At the PBEsol level, orthorhombic Pb2 S1 Te1 in Pmmn shows a lattice constant a of 4.343 Å, a lattice constant b of 6.230 Å, a lattice constant c of 8.733 Å, a density of 8.070 g/cm³ and a mean distance to the nearest neighbour of 2.995 Å.